Within DD-r2SCANH, AgAsSc2Se2 (I-4m2, tetragonal) (+3% strain along [100], no Poisson relaxation) is found to have a calculated band gap of 2.16 eV.
Within DFT (r2SCAN), Ba2InNSr (P4/mmm, tetragonal) (remark: doubtful: two programs disagree under PBEsol) is found to have a cell length a of 5.628 Å.
Within DFT-PBEsol, Mo4W5 (I4/mmm, tetragonal) ((100) biaxial strain, ε∥ = -3%, ε⊥ = 0) is found to have a softest optical mode frequency at q = 0 (negative if unstable) of 129.6 cm⁻¹.
GeHgS (P3m1, trigonal) ((0001)-plane biaxial strain: +1.2%) was studied in optB86b-vdW, where its ΔE vs. the undeformed cell equals 1.010 meV atom⁻¹ and its average in-plane stress (tensile positive) equals 0.543 GPa.
Within DFT (r2SCAN), As2BaCu (R-3m, rhombohedral) (keeping the BaRhAs2 lattice) is found to have a density of states within about 0.2 eV of the Fermi energy of 0.544 states/eV per atom, an average vF of 5.381 10⁵ m/s, a ħω_p (directional average) of 4.833 eV, a free-carrier plasma energy in the ab plane of 5.466 eV, a Drude plasma frequency for light polarized along c of 3.209 eV and a ρ0λ averaged over transport directions of 13.63 10⁻¹⁶ Ω m².
Within PET-MAD-S 1.6+D3(BJ) (machine-learned potential), GaIn3P4 (Pm, monoclinic) (remark: without LO-TO splitting) is found to have a highest Γ-point phonon frequency of 358 cm⁻¹.
Zn6Te5S (Cm) (-1% biaxial strain in the (001) plane) was studied in r2SCAN+D3(BJ), where its cell length a equals 7.212 Å, its lattice parameter b equals 12.49 Å, its unit cell dimension c equals 7.444 Å, its volumetric mass density equals 5.564 g/cm³, its average nearest-neighbor distance ⟨dNN⟩ equals 2.510 Å and its shortest Te–neighbor distance in the first coordination shell equals 2.592 Å.
Within DFT (r2SCAN), RbK3N4F2 (Cm) (at 10 GPa) is found to have a maximum first-shell bond length around rubidium of 2.945 Å and a volumetric strain of -20.67 %.
GePb2 (P3m1) was studied in DFT (LDA), where its ΔHf equals 0.32 eV/atom.
V3W (P4/mmm, tetragonal) was studied in SevenNet-l3i5 (machine-learned potential), where its average volume per atom equals 14.1 Å^3/atom.
Within DFT (r2SCAN), Al2BGaN4 (I-42m, tetragonal) ((001)-plane biaxial strain: -3%) is found to have a (001) out-of-plane strain of 2.752 %.
Within PET-OMat-S (machine-learned potential), C2GaInMn6 (Fm-3m, cubic) is found to have a ΔHf of -0.11 eV/atom.
ScS2 (C2/m) was studied in optB88-vdW, where its average volume per atom equals 19.8 Å^3/atom.
Within DFT-PBEsol, Ba3Se (R-3m, rhombohedral) is found to have an average volume per atom of 49.9 Å^3/atom.
Within r2SCAN+D3(BJ), ruthenium tetroxide (I-42m, tetragonal) (under 6 GPa) is found to have an average volume per atom of 12.2 Å^3/atom.
Ag3Ge (Pm-3m) was studied in PET-OMAD-S (machine-learned potential), where its polycrystalline longitudinal sound velocity equals 3.618 km/s, its shear sound speed (polycrystalline) equals 1.486 km/s and its Debye characteristic temperature from elastic data equals 195.3 K.
Hf2Mn (I4/mmm) was studied in hybrid DFT (HSE06), where its density of states within about 0.2 eV of the Fermi energy equals 0.882 states/eV per atom, its average vF equals 3.174 10⁵ m/s, its GH equals 75.04 GPa, its modulus of elasticity (Hill average) equals 188.6 GPa, its elastic tensor component C11 equals 280.4 GPa and its elastic tensor component C12 equals 60.16 GPa.
A15 vanadium-gallium (keeping the V3Al lattice) was studied in DFT (r2SCAN) (remark: doubtful), where its total magnetic moment per atom equals 0.41 μ_B/atom.
Within WC, AlPd2Y (P63/mmc, hexagonal) (sheared by +3.38% between the [11-20] and [1-100] axes) is found to have a density of states within about 0.2 eV of the Fermi energy of 0.566 states/eV per atom.
Within PBEsol+D3, Ca2CuGa (Fm-3m, cubic) (remark: without LO-TO splitting) is found to have a highest Γ-point phonon frequency of 209 cm⁻¹.
Within hybrid DFT (HSE06), Eu2Cu2SiGe (P-6m2) (remark: doubtful: it relaxed to a cell whose proportions differ from the given one's by over 8%) is found to have a shear sound speed (polycrystalline) of 2.107 km/s and a Debye characteristic temperature from elastic data of 247.7 K.
Within DFT (LDA), chalcopyrite CdSb2Si is found to have an average electron effective mass of 0.03 m₀.
When unstrained BN (cubic (zincblende), F-43m) is measured, the refractive index is 2.117 (at 589 nm, 300 K). Within HSE06+BSE, boron nitride (F-43m, cubic) (+3.6% strain along [001], no Poisson relaxation) is found to have a BSE refractive index at 589 nm of 2.264.
Within DFT (LDA), F6FeV (Fm-3m, cubic) (remark: not the ground state; doubtful: the cells may be in different spin or electronic states, so their differences needn't come from the stated change) is found to have a total magnetic moment per atom of 0.73 μ_B/atom.
Within DFT-PBEsol, anatase titanium dioxide (I41/amd, tetragonal) (sheared by +3% between the [001] and [100] axes) is found to have a ΔE vs. the undeformed cell of 1.477 meV atom⁻¹ and a shear stress of 1.408 GPa.
Within hybrid DFT (HSE06), Ag3S2SbSeTe (P1, triclinic) is found to have a ΔHf of -0.16 eV/atom.
Within optB88-vdW, GeSe4Sn (C2/m, monoclinic) ((100)-plane biaxial strain: +0.75%) is found to have an average volume per atom of 25.8 Å^3/atom.
Within HISS, Pb2STe4Zn3 (R3m, rhombohedral) is found to have a calculated band gap of 0.97 eV.
Within DFT-PBEsol, Hg2Mg3Te6Zn (P3m1, trigonal) is found to have a ΔHf of -0.51 eV/atom.
Al2CaSi2 (P4/nmm, tetragonal) was studied in DFT (r2SCAN), where its volumetric mass density equals 2.508 g/cm³, its average nearest-neighbor distance ⟨dNN⟩ equals 2.660 Å, its cell length a equals 4.521 Å, its unit cell dimension c equals 9.730 Å and its d_avg (Si site to first-shell neighbours) equals 2.547 Å.
Within DFT-PBEsol, CuAu-ordered copper aluminum diselenide is found to have a ΔHf of -0.59 eV/atom.
SnTe4Zn3 (P-43m, cubic) was studied in SCAN, where its calculated band gap equals 0.00 eV.